{"compound": "bare cubic TaN(100), distorted", "system": "MoCl5 adsorbed on a full inhibitor layer of 3-hexyne (bound by hexyne → C6H9* + ½ H2; 3.2 per nm²), 1.54 nm² cell", "method": "r2SCAN+rVV10", "remark": "not checked against measurements; the adsorbed precursor is ionized, so this holds only at about one per cell; the ideal slab's distortion is peculiar to this cell", "molecular adsorption energy (negative if bound) [eV]": -1.81}
{"compound": "uncovered Cu(111) compared with OH/NH-terminated β-Si₃N₄(0001) (6.0 and 6.0 per nm² respectively)", "system": "initial uptake of tetraisopropoxohafnium with no inhibitor, p_precursor = 10 Pa", "method": "transition-state theory on rev-vdW-DF2//r2SCAN+rVV10 (no better than guessing on published processes)", "remark": "this method missed its lab check on sticking probabilities; first steps on ideal surfaces, not a film's selectivity; the limits are for a further step that takes 1 s or no time; the slab has a lower form; this approach missed its lab check on selectivity; uptake on Cu(111) may be too high", "lower limit of log10 of the uptake rate on Cu(111) over that on hydroxylated Si3N4 (150 °C)": -1.2, "lower limit of log10 of the uptake rate on Cu(111) over that on hydroxylated Si3N4 (250 °C)": -2.3, "lower limit of log10 of the uptake rate on Cu(111) over that on hydroxylated Si3N4 (350 °C)": -2.4}
{"compound": "pristine TiN(100)", "system": "bis(ethylcyclopentadienyl)ruthenium adsorbed on a full inhibitor layer of imidazole (bound by imidazole → C3H3N2* + ½ H2; 3.9 per nm²), slab cell with a surface area of 1.78 nm²", "method": "transition-state theory on optB88-vdW//r2SCAN+rVV10", "remark": "not checked against measurements; with estimated vibrations", "Arrhenius activation energy of molecular desorption (250 °C) [eV]": 1.02, "log10 of the rate constant of molecular desorption in s⁻¹ (150 °C)": 6.1, "log10 of the rate constant of molecular desorption in s⁻¹ (250 °C)": 8.4, "log10 of the rate constant of molecular desorption in s⁻¹ (350 °C)": 10.0}
{"compound": "W(110) (clean surface)", "system": "reaction HfCp(NMe2)3 → Hf(C5H5)(NMe2)2* + NMe2* (HfCp(NMe2)3 = (cyclopentadienyl)tris(dimethylamido)hafnium) at a full inhibitor layer of butyltrihydroxysilane (bound by Si(nBu)(OH)3 → SiC4H11O3* + ½ H2; 5.4 per nm²), less one molecule per cell,, 1.48 nm² periodic slab, gas held at 10 Pa", "method": "transition-state theory on r2SCAN+rVV10", "remark": "not checked against measurements; from a constrained structure, not a true saddle; the final products' energy is unknown; the reference layer relaxed to a lower form; with estimated vibrations", "log10 of the net rate per site in s⁻¹, ignoring competing reactions (150 °C)": -100.9, "log10 of the net rate per site in s⁻¹, ignoring competing reactions (250 °C)": -83.0, "log10 of the net rate per site in s⁻¹, ignoring competing reactions (350 °C)": -70.8}